Formula  Space group  System  Method  Remark  ⁶⁹Ga isotropic hyperfine coupling [MHz]  Axial hyperfine coupling constant b of ⁶⁹Ga (with A∥ = a + 2b) [MHz]
wurtzite GaN  P63mc  Ca_Ga-Mn_Ga pair, charge -1, spin 2, about Cs symmetry, nucleus: Ga with 4 N at 1.92 to 1.96 Å, 3.21 Å from the atom with the most spin, mean of 2 alike  PBEsol on HSE06 geometries  the isotropic part lacks core polarization  19.4  1.11
zincblende GaP  -  Ti_Ga center, charge -1, spin 1, about Td symmetry, nucleus: Ga with 4 P at 2.33 to 2.37 Å, 3.87 Å from the atom with the most spin, mean of 12 alike  r²SCAN on HSE06 geometries  the isotropic part lacks core polarization; in a test radical the isotropic part was over 25% off the all-electron value  78.6  1.53
zinc-blende GaAs  F-43m  Ga on As's site next to Ga on As's site, charge 0, spin 1, about Cs symmetry, nucleus: Ga with 3 As at 2.44 to 2.45 Å and 1 Ga at 2.57 Å, 2.57 Å from the atom with the most spin, mean of 2 alike  PBEsol on HSE06 geometries  the ground state is unsure; not a gapped ground state in this method; the isotropic part lacks core polarization  146  26.0
β-Ga2O3  C2/m  Pt_Ga center, charge 0, spin 1/2, on the Ga site with 6 O at a mean 2.00 Å, about C1 symmetry, nucleus: Ga with 6 O at 1.94 to 2.06 Å, 3.1 Å from the atom with the most spin  PBEsol on HSE06 geometries  the isotropic part lacks core polarization  -17.0  0.59
rutile GeO2  P42/mnm  Al_Ge-Ga_Ge pair, charge -1, spin 1/2, about Cs symmetry, nucleus: Ga with 6 O at 1.89 to 2.05 Å, part of the defect, 2.05 Å from the atom with the most spin  r²SCAN on HSE06 geometries  the isotropic part lacks core polarization; in a test radical the isotropic part was over 25% off the all-electron value  -40.3  -0.75
GaInO4Zn  P2/m  Li_Zn-W_In pair, Ga and Zn ordered in rows, charge 0, spin 1, on the In site with 6 O at a mean 2.19 Å, about C1 symmetry, nucleus: Ga with 5 O at 1.84 to 2.17 Å, 3.59 Å from the atom with the most spin  HSE06 hybrid DFT  sensitive to the k-mesh; rough, as it's sensitive to the k-mesh; the isotropic part lacks core polarization  14.2  0.72